Computed values

1. Al3Ga3ScN7 (No. 8): mBEEF computed band gap 3.21 eV
2. GaIn6As7 (No. 146): GW (G0W0 from r²SCAN) computed band gap 0.38 eV
3. PtPd2CoGe8 (No. 5): MS-B86bl computed band gap 0.00 eV
4. AgNi5Se (No. 123): optB88-vdW computed band gap 0.00 eV
5. Fe2Ru2V3 (No. 12), spins 120° spiral: rVV10 computed band gap 0.00 eV
6. rhombohedral BiAlO3 (R3c): DFT-PBEsol computed band gap 2.79 eV
7. dipalladium silicide (Pd2Si) (No. 194), at 10 GPa: DFT-r2SCAN computed band gap 0.00 eV [experimental value: Pd2Si (P-62m) at ambient pressure: band gap = 0 eV (a metal, no gap)]
8. Al2InSc4N7 (No. 166), at 3 GPa: DFT-HSE06 computed band gap 1.79 eV
9. niobium digermanide (NbGe2) (No. 139), +1.5% biaxial strain in the (001) plane, other dimensions held: HISS computed band gap 0.00 eV [experimental value: unstrained NbGe2 (CrSi2 type, P6222): band gap = 0 eV (metallic, no gap)]
10. orthorhombic nickel monogermanide, +1% biaxial strain in the (001) plane: DFT-PBEsol computed band gap 0.00 eV
11. Mg8SeTe7 (Pmm2): DFT-HSE06 computed band gap 3.05 eV
12. Al6Ag2NiMo (No. 38), -1% uniaxial strain along [100]: DFT-HSE06 computed band gap 0.00 eV
13. WHfS2Te2 (P-3m1), on the lattice of WMoS2Te2: rSCAN computed band gap 0.00 eV
14. Sc4AlSeS2 (P2/m): HSE12s computed band gap 0.00 eV
15. Fe6PtCo (No. 187): DFT-HSE06 (remark: not the ground state) computed band gap 0.00 eV
16. tetragonal calcium titanium oxide, +0.75% uniaxial strain along [110]: SOGGA11 computed band gap 2.27 eV [experimental value: unstrained CaTiO3 (perovskite, Pnma): band gap = 3.56 eV]
17. AlPtV (No. 194), spins ferromagnetic: PBEsol+SOC computed band gap 0.00 eV
18. Bi3SbV4O16 (No. 3): revM06 computed band gap 4.86 eV
19. Zn2CrO4 (C2/c), on the lattice of Zn2WO4: N12 computed band gap 0.51 eV
20. RbPbCl3 (I4/mcm): DFT-HSE06 computed band gap 3.16 eV
21. Cu7Co5 (No. 65): PBEsol+DMFT computed band gap 0.00 eV
22. K2SnI6 (Fm-3m): DFT-r2SCAN computed band gap 0.30 eV
23. Zn2CdMg2Se5 (No. 119), +3.6% uniaxial strain along [100]: r²SCANh computed band gap 2.54 eV
24. BaRhSi (P213), -3% biaxial strain in the (110) plane: DFT-PBEsol computed band gap 0.00 eV
25. Nb4GeC3 (No. 194): DFT-PBEsol computed band gap 0.00 eV
26. Ir3Se2Te4 (No. 12), -1.5% uniaxial strain along [100]: DFT-r2SCAN computed band gap 0.00 eV
27. lutetium oxide fluoride (LuOF) (No. 166): optB88-vdW+U computed band gap 5.28 eV
28. Zn6Mg2Cs2As3P3 (No. 5), C2 order with 73% unlike pairs: WC computed band gap 0.49 eV
29. Fe2CrScC (No. 123): HSE03 computed band gap 0.00 eV
30. B19 IrW, +3.38% shear strain between [001] and [100]: DFT-PBEsol computed band gap 0.00 eV
31. ZnPbTe2 (No. 166), at 1.5 GPa: DFT (LDA) computed band gap 0.00 eV
32. SnCr2Nb6 (No. 44), -1.5% biaxial strain in the (001) plane: WC computed band gap 0.00 eV